{"formula": "As1 Pd1 Zr1", "sg": "#157", "case": "Ti at the Zr position, substituted fraction x = 1/9", "xc": "DFT (PBEsol)", "substitution energy [eV]": 0.66}
{"formula": "In1 Nb2", "sg": "#139", "case": "Ta at the Nb position, substituted fraction x = 1/18", "xc": "TM", "remark": "doubtful: it includes the strain energy of another functional's geometry", "substitution energy [eV]": 0.16}
{"formula": "chalcopyrite MgSiAs2", "case": "Pt at the Si position, substituted fraction x = 1/16", "xc": "vdW-DF2", "substitution energy [eV]": 1.11}
{"formula": "Hf3 S1 Te5", "sg": "#156", "case": "Sb at the Te position (site 5 of 5), substituted fraction x = 1/20", "xc": "HSE06+D3(BJ)", "remark": "doubtful: it includes the strain energy of another functional's geometry", "substitution energy [eV]": 1.63}